Calculated properties

Formula & System & Theory & Remark & Result \\
\hline
aqueous speciation reaction [Bi(OH)₃] + H₂O = [Bi(OH)₄]^- + H^+ & - & LC-ωPBE-D3(BJ)/SMD//B3LYP-D4 with no outer waters and a literature proton hydration energy & the same calculation in ωB97M-V/SMD missed its lab check; the method's mean absolute error on like measurements is 4.1 log units & pKa (25 °C) 19.5 \\
H⁺ release from aqueous [PbF(H₂O)₃]⁺ to form dissolved [PbF(OH)(H₂O)₂] & - & ωB97M-V/SMD//B3LYP-D4 with 12 explicit outer waters plus a DLPNO-CCSD(T) correction found without them & the same calculation in ωB97M-V/SMD missed its lab check; the method's mean absolute error on like measurements is 1.9 log units & pKa (25 °C) 5.7 \\
[Co(C$_2$H$_3$N$_3$)(H$_2$O)$_5$]2+ = [Co(C$_2$H$_2$N$_3$)(H$_2$O)$_5$]+ + H+ (aqueous) & ligand, in any protonation state: 1,2,4-triazole & r2SCAN-D4/SMD//B3LYP-D4 with 12 explicit outer waters & the same calculation in ωB97M-V/SMD missed its lab check; the method's mean absolute error on like measurements is 2.6 log units & pKa (25 °C) 4.0 \\
loss of one H⁺ and 2 H$_2$O from [ZrCl(OH)(H$_2$O)$_6$]²⁺ to give [ZrCl(OH)$_2$(H$_2$O)$_3$]⁺ in aqueous solution & - & DLPNO-CCSD(T)/CBS//B3LYP-D4 plus ωB97M-V/SMD solvation with no outer waters and a literature proton hydration energy & the same calculation in ωB97M-V/SMD missed its lab check; the method's mean absolute error on like measurements is 4.4 log units & pKa (25 °C) -6.0 \\
the aqueous equilibrium [Hg(OH)(H2O)2]⁺ ⇌ [Hg(OH)2(H2O)] + H⁺ & - & DLPNO-CCSD(T)/CBS//B3LYP-D4 plus ωB97M-V/SMD solvation with no outer waters and a literature proton hydration energy & the same calculation in ωB97M-V/SMD missed its lab check; the method's mean absolute error on like measurements is 4.4 log units & pKa (25 °C) -1.6 \\
aqueous deprotonation reaction [Ni(C$_2$H$_3$O$_2$)(H$_2$O)$_5$]⁺ → [Ni(C$_2$H$_3$O$_2$)(OH)(H$_2$O)$_4$] + H⁺ & ligand, in any protonation state: acetate & ωB97M-V/SMD//B3LYP-D4 with 12 explicit outer waters & this method missed its lab check; the method's mean absolute error on like measurements is 1.6 log units & pKa (25 °C) 8.6; standard-state reaction Gibbs free energy (25 °C) 49.3 kJ mol⁻¹ \\
loss of H⁺ and H$_2$O from the neutral complex [Ge(H$_2$PO$_4$)(OH)$_3$(H$_2$O)] to form [Ge(HPO$_4$)(OH)$_3$]⁻ in water & ligand, in any protonation state: phosphate & ωB97M-V/SMD//B3LYP-D4 with no outer waters and a literature proton hydration energy & this method missed its lab check; the method's mean absolute error on like measurements is 4.1 log units & pKa (25 °C) -2.2; standard-state reaction Gibbs free energy (25 °C) -12.6 kJ mol⁻¹ \\
aqueous-phase conversion of [GeCl$_4$(OH)(H$_2$O)]⁻ to [GeCl$_4$(OH)$_2$]²⁻ with release of H⁺ & - & ωB97M-V/SMD//B3LYP-D4 with no outer waters and a literature proton hydration energy & this method missed its lab check; the method's mean absolute error on like measurements is 4.1 log units & pKa (25 °C) 2.8; standard-state reaction Gibbs free energy (25 °C) 15.8 kJ mol⁻¹ \\
acid ionization [Sc(OH)$_3$(H$_2$O)$_3$](aq) ⇌ H⁺(aq) + [Sc(OH)$_4$(H$_2$O)$_2$]⁻(aq) & - & LC-ωPBE-D3(BJ)/SMD//B3LYP-D4 with no outer waters and a literature proton hydration energy & the same calculation in ωB97M-V/SMD missed its lab check; the method's mean absolute error on like measurements is 4.1 log units & pKa (25 °C) 15.5 \\
acid ionization [Ge(HO$_2$)(OH)$_3$(H$_2$O)](aq) ⇌ H⁺(aq) + [Ge(HO$_2$)(OH)$_4$]⁻(aq) & ligand, in any protonation state: peroxide & ωB97M-V/SMD//B3LYP-D4 with 12 explicit outer waters & this method missed its lab check; the method's mean absolute error on like measurements is 1.6 log units & pKa (25 °C) 4.7; standard-state reaction Gibbs free energy (25 °C) 27.0 kJ mol⁻¹ \\
formation of [MnF$_2$(OH)(H$_2$O)]⁻ from [MnF$_2$(H$_2$O)$_4$] in aqueous solution with release of 2 H$_2$O and one H⁺ & - & r2SCAN-D4/SMD//B3LYP-D4 with no outer waters and a literature proton hydration energy & the same calculation in ωB97M-V/SMD missed its lab check; the method's mean absolute error on like measurements is 4.0 log units & pKa (25 °C) 11.9 \\
dissociation of C$_2$H$_4$O$_3$ into H⁺ and C$_2$H$_3$O$_3$⁻ in aqueous solution & ligand, in any protonation state: glycolate & r2SCAN-D4/SMD//B3LYP-D4 with 12 explicit outer waters & the method's mean absolute error on like measurements is 2.0 log units & pKa (25 °C) 2.1 \\
the aqueous equilibrium [Ga(C2H4NO2)(H2O)4]²⁺ ⇌ [Ga(C2H4NO2)(OH)(H2O)3]⁺ + H⁺ & ligand, in any protonation state: glycinate & DLPNO-CCSD(T)/CBS//B3LYP-D4 plus ωB97M-V/SMD solvation with no outer waters and a literature proton hydration energy & the same calculation in ωB97M-V/SMD missed its lab check; the method's mean absolute error on like measurements is 4.4 log units & pKa (25 °C) -1.3 \\
acid ionization [MoO$_2$Cl$_2$(H$_2$O)$_2$](aq) ⇌ H⁺(aq) + [MoO$_2$Cl$_2$(OH)(H$_2$O)]⁻(aq) & - & r2SCAN-D4/SMD//B3LYP-D4 with no outer waters and a literature proton hydration energy & the same calculation in ωB97M-V/SMD missed its lab check; the method's mean absolute error on like measurements is 4.0 log units & pKa (25 °C) -0.8 \\
[Fe(C$_3$H$_4$N$_2$)(H$_2$O)$_5$]³⁺(aq) ⇌ [Fe(C$_3$H$_4$N$_2$)(OH)(H$_2$O)$_4$]²⁺(aq) + H⁺(aq) & ligand, in any protonation state: pyrazole & ωB97M-V/SMD//B3LYP-D4 with 12 explicit outer waters & this method missed its lab check; the method's mean absolute error on like measurements is 1.6 log units & pKa (25 °C) 1.6; standard-state reaction Gibbs free energy (25 °C) 9.2 kJ mol⁻¹ \\
aqueous deprotonation reaction [FeF(H$_2$O)$_5$]⁺ → [FeF(OH)(H$_2$O)$_4$] + H⁺ & - & ωB97M-V/SMD//B3LYP-D4 with no outer waters and a literature proton hydration energy & this method missed its lab check; the method's mean absolute error on like measurements is 4.1 log units & pKa (25 °C) 9.4; standard-state reaction Gibbs free energy (25 °C) 53.9 kJ mol⁻¹ \\